Computed values

Q: What does r2SCAN+rVV10 give for trigonal Nd$_2$O$_2$Se (0001) with a hexagonal MnTe (0001) overlayer?
A: The work of separation is 0.279 J/m², the smallest cross-interface atomic separation is 3.60 Å and the interfacial dipole is 0.0400 eV.

Q: What does r2SCAN with HSE06 band edges give for the interface between Cu$_3$W and ZrO$_2$ (remark: a learned potential made the glass; doubtful)?
A: The Schottky barrier to the valence band is 3.87 eV.

Task: estimate the r2SCAN+rVV10 result for R32 Ga7Te10(01-12) on P3121 AlAsO4(10-12), fit 2.
Answer: smallest cross-interface atomic separation 1.78 Å

Q: What does r2SCAN+rVV10 give for orthorhombic Sr$_2$Si (001) with a cubic YMg (100) overlayer?
A: The smallest cross-interface atomic separation is 2.98 Å and the interfacial dipole is 0.919 eV.